Calculated properties

Crystal	Symmetry	System	Method	Result	lab value
RhCuAl₄	I422, #97	-	PET-MAD-S 1.6 (machine-learned potential)	cell volume per atom 15 Å3/atom	-
w-BN	-	P_N, 1 out of 18	DFT (PBE)	theoretical maximum gap around the Fermi energy 4.234 eV; theoretical gap between the highest occupied and lowest unoccupied levels 4.234 eV	undoped BN (hexagonal, P63/mmc): band gap 5.95 eV (single crystal, direct)
beta-SbO₂	-	(110) facet, 10.1 Å thin film	DFT (PBEsol)	⟨dNN⟩ 1.981 angstrom; film thickness measured between the outermost atomic centers 11.77 angstrom; closest atom–atom distance 1.828 angstrom	-
ZrMoN2	P-6m2	(11-20) surface, 9.0 Å film	DFT (PBE)	workfunction 3.7 eV	-